Calculated properties

- InS (indium monosulfide), phosphorus incorporated on the sulfur sublattice (P(S)) in a sheet, 25% P: LAK net magnetic moment of the simulation cell (spin only) 1 Bohr magnetons, largest local spin magnetic moment μ_spin 0.294 Bohr magnetons
- SnGe₄SeTe₄ in Cm, neutral vacancy on the tellurium sublattice (V(Te)) (site 4 of 4), 30-atom cell: DFT-PBEsol net magnetic moment of the simulation cell (spin only) 0.000 Bohr magnetons, largest local spin magnetic moment μ_spin 0.000 Bohr magnetons
- In₂Ga₃PAs₄ in Cm, neutral vacancy on the arsenic sublattice (V(As)) (site 4 of 4), 30-atom cell: DFT-PBE (remark: doubtful) net magnetic moment of the simulation cell (spin only) 0.012 Bohr magnetons, largest local spin magnetic moment μ_spin 0.001 Bohr magnetons
- KFeCl4 in P21/c, neutral O interstitial, 24-atom cell: DFT-PBEsol net magnetic moment of the simulation cell (spin only) 20 Bohr magnetons, largest local spin magnetic moment μ_spin 3.721 Bohr magnetons
- CaF₂ (calcium fluoride) in Fm3̄m, neutral copper interstitial defect (Cuᵢ), 24-atom cell: DFT-PBEsol net magnetic moment of the simulation cell (spin only) 1 Bohr magnetons, largest local spin magnetic moment μ_spin 0.277 Bohr magnetons
- cadmium gallate spinel, neutral vacancy on the cadmium sublattice (V(Cd)), 28-atom cell: DFT-PBEsol net magnetic moment of the simulation cell (spin only) 2 Bohr magnetons, largest local spin magnetic moment μ_spin 0.402 Bohr magnetons
- CdZnTe₂ in P4̄m2, indium incorporated on the zinc sublattice (In(Zn)), under -2% of biaxial strain in the (001) plane, 12.5% In: DFT-PBE (remark: doubtful: the moment doesn't fit the electron count, so bands are partly filled on this k-mesh) net magnetic moment of the simulation cell (spin only) 0.827 Bohr magnetons, largest local spin magnetic moment μ_spin 0.156 Bohr magnetons
- CdZnSSe in P3m1, gallium incorporated on the zinc sublattice (Ga(Zn)), 1 in 9: DFT-PBE (remark: doubtful) net magnetic moment of the simulation cell (spin only) 0.500 Bohr magnetons, largest local spin magnetic moment μ_spin 0.102 Bohr magnetons
- layered hexagonal aluminum nitride in P6₃/mmc, carbon incorporated on the nitrogen sublattice (C(N)), 1 in 24: DFT-PBEsol net magnetic moment of the simulation cell (spin only) 0.924 Bohr magnetons, largest local spin magnetic moment μ_spin 0.227 Bohr magnetons
- Zr₃Ge₃N₈ in R3, neutral vacancy on the nitrogen sublattice (V(N)) (next to 3 Ge), 28-atom cell: DFT-PBE (remark: doubtful) net magnetic moment of the simulation cell (spin only) 0.097 Bohr magnetons, largest local spin magnetic moment μ_spin 0.004 Bohr magnetons
- alpha-silicon nitride, neutral vacancy on the nitrogen sublattice (V(N)) (site 2 of 4), 28-atom cell: DFT-PBEsol net magnetic moment of the simulation cell (spin only) 1 Bohr magnetons, largest local spin magnetic moment μ_spin 0.108 Bohr magnetons
- Al₂PAs in P4̄m2, germanium incorporated on the phosphorus sublattice (Ge(P)), 12.5% Ge: LAK (remark: doubtful) net magnetic moment of the simulation cell (spin only) 0.333 Bohr magnetons, largest local spin magnetic moment μ_spin 0.098 Bohr magnetons